DFT results

FeBaSeO₆ (P312, no. 149) by DFT (PBEsol) (remark: doubtful: the gap is so narrow that the bands may be inverted) -> orientationally averaged effective hole mass (harmonic average) 1.824 m₀
Ba$_2$MgSeO$_6$ (Fm$\bar{3}$m) by hybrid DFT (HSE06) (remark: doubtful) -> orientationally averaged effective hole mass (harmonic average) 1.436 m₀
Pb$_4$SnSe$_3$Te$_2$ (R3m) by optB88-vdW -> orientationally averaged effective hole mass (harmonic average) 0.126 m₀
Zr$_2$Pt$_2$GeSi (R3m) by DFT (PBEsol) -> orientationally averaged effective hole mass (harmonic average) 0.442 m₀, G$_{Hill}$ 66.43 GPa, polycrystalline Young's modulus (Hill) 175.6 GPa, stiffness matrix element C11 260.0 GPa, stiffness matrix element C12 121.0 GPa
TlCdAsCl$_6$ (P312) by DFT (PBEsol) -> orientationally averaged effective hole mass (harmonic average) 1.356 m₀, G$_{Hill}$ 6.83 GPa, polycrystalline Young's modulus (Hill) 18.33 GPa, stiffness matrix element C11 36.39 GPa, stiffness matrix element C12 20.45 GPa
In$_2$S$_2$Te (I4$_1$md) by DFT (PBEsol) (remark: doubtful) -> orientationally averaged effective hole mass (harmonic average) 2.150 m₀
TiRhP (F$\bar{4}$3m) by HLE17 -> orientationally averaged effective hole mass (harmonic average) 0.654 m₀
Sc4Au4SnGe3 (P-43m) by DFT (PBEsol) (remark: doubtful: the gap is so narrow that the bands may be inverted) -> orientationally averaged effective hole mass (harmonic average) 0.263 m₀
BeZnSi$_2$P$_4$ (I$\bar{4}$) by WC -> orientationally averaged effective hole mass (harmonic average) 0.294 m₀
AgHg$_2$GaSe$_2$S$_2$ (Fmm2) by DFT (r2SCAN) -> orientationally averaged effective hole mass (harmonic average) 0.540 m₀, max. Γ phonon freq. (computed cell) 316.7 1/cm, E$_{mix}$ (ref. AgHg$_2$GaSe$_4$ and AgHg$_2$GaS$_4$, both I$\bar{4}$2m) 5.202 meV atom⁻¹
BaPdH$_2$ (R$\bar{3}$m) by vdW-DF-cx -> orientationally averaged effective hole mass (harmonic average) 0.426 m₀, G$_{Hill}$ 8.59 GPa, polycrystalline Young's modulus (Hill) 23.55 GPa, stiffness matrix element C11 62.74 GPa, stiffness matrix element C12 29.89 GPa
sodium hydroselenide (P2$_1$/m) by AM05 -> orientationally averaged effective hole mass (harmonic average) 0.600 m₀, G$_{Hill}$ 7.60 GPa, polycrystalline Young's modulus (Hill) 19.92 GPa, isotropic Poisson ratio (VRH) 0.311, longitudinal acoustic velocity (polycrystalline average) 3.089 km/s